Simulation summary

Na3PTe4 [I-43m, No. 217]
functional: r2SCAN+rVV10
zz component of the Na electric-field-gradient tensor in its principal axis system: -0.59 ×10²¹ V/m²
asymmetry parameter η of the Na EFG tensor: 0.00
unsigned quadrupole coupling constant (QCC) of Na: 1.48 MHz
highest NQR transition frequency for Na: 0.738 MHz
zz component of the P electric-field-gradient tensor in its principal axis system: 0.00 ×10²¹ V/m²
zz component of the Te electric-field-gradient tensor in its principal axis system: 81.8 ×10²¹ V/m²